Computed values

monoclinic TiHfCN in Pm was studied in optB88-vdW (remark: doubtful: it includes the strain energy of another functional's geometry), where its formation energy per atom equals -1.6 eV per atom.
Ga2AlInAsSb3 in Cm was studied in PET-OMat-S (machine-learned potential), where its formation energy per atom equals -0.2 eV per atom.
Within SevenNet-l3i5+D3(BJ) (machine-learned potential), a 2D form of alpha-gallium germanium telluride (1L) is found to have a formation energy per atom of -0.2 eV per atom.
Within r²SCAN+SOC, tetragonal ZnSiBi₂ in I-42d (remark: doubtful: it includes the strain energy of another functional's geometry) is found to have a formation energy per atom of 0.2 eV per atom.